Simulation summary

Substitutional Os on the Hf site in baddeleyite-type HfO₂ (net magnetization 2 μB (q = 0), 1 μB (q = -1)) was studied in r2SCAN meta-GGA (remark: the host also self-traps holes; from an extrapolated curve; such barriers missed their lab check, and real ones can be far lower), where its classical capture barrier from the configuration-coordinate curves (hole capture at charge -1) equals 1.54 eV. Within DD-r2SCAN, Co on Si's site in diamond cubic Si in Fd-3m (net spin 2 μB at charge -1 and 3 μB at charge -2) (remark: such barriers missed their lab check, and real ones can be far lower) is found to have a classical capture barrier from the configuration-coordinate curves (electron capture at charge -1) of 0.01 eV, a Marcus capture barrier (electron capture at charge -1) of 0.01 eV and a Marcus capture barrier (hole capture at charge -2) of 1.50 eV. The H interstitial adjacent to substitutional B on the Si site in β-Si₃N₄ (total magnetic moment 1 μB for q = -1 and 0 μB for q = -2, metastable configuration at q = -1) was studied in HISS (remark: it has rearranged away from the named sites; one charge is never the lowest (negative U); the pair isn't bound at some charges; from an extrapolated curve; such barriers missed their lab check, and real ones can be far lower), where its classical capture barrier from the configuration-coordinate curves (hole capture at charge -2) equals 0.87 eV. Substitutional Rh on the Ga site in InGaZnO₄ in P2/m (cation-ordered structure, total magnetic moment 0 μB for q = +2 and 1 μB for q = +1) was studied in DD-r2SCAN (remark: a lower electronic state was found; from an extrapolated curve; such barriers missed their lab check, and real ones can be far lower), where its classical capture barrier from the configuration-coordinate curves (electron capture at charge +2) equals 0.60 eV. Within r2SCAN meta-GGA, a vacancy of Si in alpha-quartz SiO2 in P3221 (net spin 1 μB at charge -3 and 0 μB at charge -4, in a metastable form at charge -3) (remark: an unsure charge correction; less sure for a partly filled level; such barriers missed their lab check, and real ones can be far lower) is found to have a classical capture barrier from the configuration-coordinate curves (electron capture at charge -3) of 0.71 eV and a Marcus capture barrier (electron capture at charge -3) of 0.78 eV. Interstitial O in 4H-SiC in P63mc (net spin 1 μB at charge -1 and 0 μB at charge -2, in a metastable form at charge -1) was studied in DD-r2SCAN (remark: one charge is never the lowest (negative U); the carrier changes its orbital on the way; such barriers missed their lab check, and real ones can be far lower), where its classical capture barrier from the configuration-coordinate curves (electron capture at charge -1) equals 0.36 eV, its Marcus capture barrier (electron capture at charge -1) equals 0.93 eV and its Marcus capture barrier (hole capture at charge -2) equals 0.02 eV. Within r2SCAN meta-GGA, substitutional K on the Ga site in α-GaN (net magnetization 1 μB (q = +1), 2 μB (q = 0)) (remark: the spin is unsure; may be a broken-symmetry spin state; such barriers missed their lab check, and real ones can be far lower) is found to have a classical capture barrier from the configuration-coordinate curves (hole capture at charge 0) of 0.01 eV and a Marcus capture barrier (hole capture at charge 0) of 0.00 eV. Within HISS, substitutional Ni on the Si site in zinc-blende SiGe in F4̄3m (ordered alloy, total magnetic moment 1 μB for q = -1 and 2 μB for q = -2) (remark: the spin is unsure; the carrier changes its orbital on the way; such barriers missed their lab check, and real ones can be far lower) is found to have a classical capture barrier from the configuration-coordinate curves (electron capture at charge -1) of 0.64 eV, a Marcus capture barrier (electron capture at charge -1) of 0.53 eV and a Marcus capture barrier (hole capture at charge -2) of 0.81 eV. Within DD-r2SCAN, substitutional Te on the O site in m-ZrO₂ (O site type: 3 × Zr at mean 2.09 Å, spin polarization 0 μB at q = +2 and 1 μB at q = +1, metastable minimum used for q = +1) (remark: it has rearranged away from the named sites; one charge is never the lowest (negative U); the host also self-traps holes; such barriers missed their lab check, and real ones can be far lower) is found to have a classical capture barrier from the configuration-coordinate curves (hole capture at charge +1) of 1.10 eV and a Marcus capture barrier (hole capture at charge +1) of 0.64 eV.